Q: What does GGA-PBEsol give for SiZrN2 [P4/mmm]?
A: The heat of formation is -0.69 eV per atom.

Q: What does SevenNet-l3i5 (machine-learned potential) give for AuBiSe4 [P2/m]?
A: The heat of formation is -0.17 eV per atom.

Task: estimate the GGA-PBE result for Ga2ScB3N6 [P3m1].
Answer: heat of formation -0.50 eV per atom

Q: What does optB88-vdW give for CdZnO2 [I41/amd]?
A: The heat of formation is -1.56 eV per atom.

Task: estimate the PET-OMAD-S (machine-learned potential) result for BiTaTe4 [P-6m2] (remark: doubtful: it includes the strain energy of another functional's geometry).
Answer: heat of formation -0.11 eV per atom

Task: estimate the LDA result for VTa3P4 [Pmm2] (remark: doubtful: it includes the strain energy of another functional's geometry).
Answer: heat of formation -0.97 eV per atom

Task: estimate the PBE+D3 result for In2S2Te [I4/mmm] (remark: doubtful: it includes the strain energy of another functional's geometry).
Answer: heat of formation -0.12 eV per atom

Q: What does AM05 give for CoNi4Si10 [Immm] (remark: doubtful: it includes the strain energy of another functional's geometry)?
A: The heat of formation is -0.52 eV per atom.